Calculated properties

Nb3Ti3GeSi2, (10-10) surface slab, ~12 Å thick, indexed on the ordered crystal's axes, outermost Si replaced by Sn by PBEsol → electronic DOS in a window of about ±0.2 eV centered on the Fermi energy 0.774 states/eV per atom
monoclinic SnPb4Se4Te in Cm, Sb substituting for Pb (site 2 of 4), substitution level 1/12 by r2SCAN → substitution energy 1.82 eV
tetragonal Nb2Ti3C2N3 in I4/mmm by PBEsol → atomic volume 10.1 Å3/atom
L10 CuAu in P4/mmm, Ca substituting for Cu, substitution level 1/16 by r2SCAN → substitution energy -0.65 eV
tetragonal strontium magnesium germanide SrMg4Ge3 in P4/mmm by r2SCAN → calculated E_gap 0.00 eV
monoclinic SnMg4TeSe4 in Cm by r2SCAN (remark: doubtful: the cell and its end members may not have kept one structure) → excess enthalpy over a mechanical mixture of Imm2 Mg4SnTe5 and Imm2 Mg4SnSe5 6.957 meV/atom
Co2N in Pnnm, (100) surface, 10.6 Å film by PBEsol → surface energy γ 2.43 J m⁻²
α-Sn in Fd-3m, Co substituting for Sn, 1 in 32 by HSE12 → maximum local spin moment 2.415 μ_B
TiMo3Te8 in Pmm2, neutral Ti-on-Mo antisite (site 2 of 3), 24-atom cell by HSE06 → electronic DOS in a window of about ±0.4 eV centered on the Fermi energy 0.487 states/eV per atom
monoclinic PtCd3Ag intermetallic in Cm by r2SCAN → ρ_calc 11.58 g cm⁻³, mean NN distance 2.849 Å, a 8.948 Å, lattice constant b 4.235 Å, length of lattice vector c 6.379 Å, conventional unit cell angle β 130.6 °
InGaAs2, (110) film, about 8 Å thick, with P for the outermost As by MS0 → calculated smallest direct gap 1.438 eV
stannite Cu2HgSiTe4 in I-42m, Mn substituting for Hg, 1 in 4 by BEEF-vdW → M_tot per cell 4.998 μ_B, maximum local spin moment 4.203 μ_B
monoclinic ReMo3S7Te in Pm by rVV10 → electronic DOS in a window of about ±0.4 eV centered on the Fermi energy 0.317 states/eV per atom, spin polarization near the Fermi level 5.24 %, maximum local spin moment 0.172 μ_B
rhombohedral strontium vanadium oxide Sr3V2O8 in R-3m, Rh substituting for Sr (10-fold site), substitution level 1/6 by r2SCAN+D3(BJ) → calculated occupied-unoccupied gap 0.955 eV
Ca2Zn4Ga3Al in C222, Pb substituting for Ga (5-fold site), 1 in 9 by HSEsol → electronic DOS in a window of about ±0.4 eV centered on the Fermi energy 0.275 states/eV per atom
Cd5Se2Te3 in Imm2, (100) surface, 9.0 Å film by r2SCAN → surface energy γ 0.29 J m⁻²